Calculated properties

Ba2ZnO3 (001) [C2/c] covered by GeS (100) [Pnma] by r2SCAN+rVV10 -> W_sep 0.830 J/m^2, minimum interfacial distance 1.85 Å, interface dipole 1.90 eV
P-3m1 Pr2O2Se(01-11) on C2/c BiVO4(110), fit 2 by r2SCAN+rVV10 -> W_sep 0.656 J/m^2, minimum interfacial distance 2.12 Å, interface dipole 0.360 eV
Fm-3m Ag(111) on P-3c1 Mg4Ta2O9(0001) by r2SCAN+rVV10 with HSE06 band edges (remark: this method failed a lab check: a barrier's change between two metals on one substrate) -> n-type barrier height 2.66 eV, p-type barrier height 3.23 eV
ScN (100) [Fm-3m]/SnF3 (100) [Fm-3m] stack by r2SCAN+rVV10 with HSE06 band edges -> ΔEv (ScN relative to SnF3) 2.40 eV, ΔEc (ScN relative to SnF3) -0.646 eV
Y3Cu4Si4 [Immm], (121) surface by r2SCAN meta-GGA -> E_surf 1.4 J/m^2
β-Al0.75Ga1.25O3/β-AlGaO3 on β-Ga2O3(001) by a dielectric-dependent hybrid + spin-orbit coupling (remark: this method failed a lab check: barrier for holes) -> ΔEv (β-Al0.75Ga1.25O3 relative to β-AlGaO3) 0.0694 eV
Au (100) [Fm-3m]/NaBr (100) [Fm-3m] interface by r2SCAN+rVV10 with HSE06 band edges (remark: this method failed a lab check: a barrier's change between two metals on one substrate) -> n-type barrier height 2.75 eV, p-type barrier height 2.58 eV
hexagonal Mg5Ni9P7 [P-6] by r2SCAN meta-GGA -> theoretical density 5.36 g cm⁻³, energy relative to the most stable decomposition products 3 meV atom⁻¹, cohesive energy 4.17 eV/atom, N(EF) 0.48 per eV per atom
Mo on top of AlP (110) by r2SCAN with HSE06 band edges (remark: this method failed a lab check: a barrier's change between two contacts on one III–V crystal; this method failed a lab check: a barrier's change between two nitrides or other such compounds on Si or Ge) -> n-type barrier height 0.547 eV, p-type barrier height 1.71 eV
In2GeSe [I-42d] by HSE06 with spin-orbit coupling where it matters, over all directions -> electron effective mass 0.04 mₑ
chalcopyrite MgSnP2 by derived from HSE06 and from an estimate of the branch point (r2SCAN) -> shifted branch point energy EBP above the conduction band edge -1.233 eV
FeNi3 (111) [Pm-3m] covered by Al (111) [Fm-3m] by r2SCAN+rVV10 -> W_sep 3.74 J/m^2, minimum interfacial distance 2.31 Å, contact potential difference Φ(Al) − Φ(FeNi3) -0.999 eV
TaN (100) [Fm-3m] covered by Ni3S2 (10-11) [R32] by r2SCAN+rVV10 -> W_sep 1.81 J/m^2, minimum interfacial distance 1.96 Å, contact potential difference Φ(Ni3S2) − Φ(TaN) 1.64 eV
β-Al0.25Ga1.75O3/β-Al0.5In0.25Ga1.25O3 on β-Al0.25Ga1.75O3(001) by a dielectric-dependent hybrid + spin-orbit coupling -> ΔEc (β-Al0.5In0.25Ga1.25O3 relative to β-Al0.25Ga1.75O3) -0.0175 eV, calculated band gap Eg of β-Al0.25Ga1.75O3 5.30 eV, calculated band gap Eg of β-Al0.5In0.25Ga1.25O3 5.20 eV
PrCd (111) [Pm-3m]/MoS2 (0001) [P6_3/mmc] interface by r2SCAN+rVV10 with HSE06 band edges (remark: this method failed a lab check: a barrier's change between two metals on one substrate; 4f levels left out) -> n-type barrier height 0.452 eV, p-type barrier height 0.994 eV
monolayer WTeS stacked on monolayer Cu2WS4 by r2SCAN+rVV10 with HSE06 band edges -> ΔEc (WTeS relative to Cu2WS4) -0.538 eV